Simulation summary

We ran r2SCAN+rVV10 on an O atom (bonded to 3 W of the surface) of reacted MoOCl4 (split into Cl2Mo (on W), O (on W) and 2 × Cl (on W)) on pristine tungsten (110) substrate (adsorbed at an areal density of 0.88/nm²) (remark: other products may be lower) and found that its shortest O–W bond length to the surface is 2.03 angstrom, its largest O(adsorbate)–W(surface) bond distance is 2.09 angstrom and its Δz above the uppermost heavy atom of the adsorbate-free surface is 1.2 angstrom.